Calculated properties

Within HSE06, substitutional cadmium in diamond (C) (energetically preferred configuration in each charge state) (remark: it may have changed its form) is found to have a transition level above the valence band top at +1% strain under uniaxial stress along [110] in the most favourable orientation (0/-1) of 2.524 eV.